Simulation summary

cubic MgAlF₆ [Fm3̄m, #225]
functional: r2SCAN
real permittivity ε′ at 633 nm: 1.0
imaginary part of the relative permittivity at 633 nm: 0.25

ErNi2Ge2 [I4/mmm]
functional: r2SCAN
real permittivity ε′ at 633 nm: -0.73

tetragonal Co₅B₂P [I4/mcm, #140]
functional: r2SCAN
real permittivity ε′ at 633 nm: -0.71

cubic Fe₁₃Si₃ [Pm3̄m, #221]
functional: r2SCAN
real permittivity ε′ at 633 nm: -2.0

cubic CoPd₇ [Fm3̄m, #225]
functional: r2SCAN
real permittivity ε′ at 633 nm: -15
imaginary part of the relative permittivity at 633 nm: 20

cubic Mn₆Ni₁₆As₇ [Fm3̄m, #225]
functional: r2SCAN
real permittivity ε′ at 633 nm: -1.3

tetragonal FeCo₂Ga₄ [I4/mmm, #139]
functional: r2SCAN
real permittivity ε′ at 633 nm: -1.8

cubic Zr₄Rh₂N [Fd3̄m, #227]
functional: r2SCAN
real permittivity ε′ at 633 nm: 0.01

inverse Heusler Fe₂NiSi
functional: r2SCAN
real permittivity ε′ at 633 nm: -0.14

orthorhombic Ta₃V₂B₆ [Cmmm, #65]
functional: r2SCAN
real permittivity ε′ at 633 nm: 0.09